Simulation summary

PET-MAD-S 1.6 (machine-learned potential) predicts that NaLiRaSnS4 in I-4 (remark: without LO-TO splitting) has a top zone-centre optical mode of 334 1/cm.
B1WC predicts that In₃AlNP₃ in P3m1, trigonal has a calculated band gap Eg of 0.15 eV.
DFT (PBEsol) gives V₅Rh₆Ni in Immm, orthorhombic (-1% axial strain in the [100] direction) a volume per atom of 12.9 Å³/atom.
HSE06 hybrid DFT predicts that Co₂Rh₃Pt₂ in C2/m, monoclinic has a volume per atom of 14.0 Å³/atom.
PET-OMat-S (machine-learned potential) gives La₄PTe₃ in I4/mmm, tetragonal a ΘD (elastic) of 205.5 K.
HSE06 hybrid DFT gives AgAlHBr₃ in P1, triclinic an effective mass of electrons of 1.32 mₑ.
PBEsol+DMFT gives ZrNi₂Cd₃ in P6/mmm, hexagonal a max. long-lived d moment (PM state) of 0.091 Bohr magnetons, a maximum instantaneous local moment of a d shell of 0.960 Bohr magnetons and a quasiparticle mass enhancement 1/Z of 1.217.
HSE06 hybrid DFT predicts that Mg3Pd4Sn2 in P-3m1 has a calculated band gap Eg of 0.00 eV.